Calculated properties

## diamond-cubic Ge (Fd-3m), P on Ge's site next to Sn on Ge's site, at the measured lattice, charge +1, atom: Sn with 1 P at 2.56 Å and 3 Ge at 2.59 to 2.60 Å, part of the defect
HSE06 ΔSCF on r2SCAN geometries results
remark: such values missed their lab check, which had only other elements; one k-point can split like atoms by about 0.3 eV
ΔE$_{B}$(Sn 3d) relative to Sn_Ge (q = 0): 0.60 eV

## bixbyite In2O3 (Ia-3), Sn on In's site next to Zn on In's site, charge 0, on the In site with 6 O at 2.13 to 2.23 Å and the In site with 6 O at 2.18 Å, atom: Sn with 6 O at 2.05 to 2.11 Å, part of the defect
r2SCAN ΔSCF results
remark: such values missed their lab check, which had only other elements
ΔE$_{B}$(Sn 3d) relative to Sn_In (q = +1): -0.50 eV
initial-state contribution to the Sn 3d core-level shift relative to substitutional Sn on the In site in charge state +1: -0.49 eV
final-state relaxation contribution to the Sn 3d BE shift (reference: Sn on the In sublattice at charge +1): -0.01 eV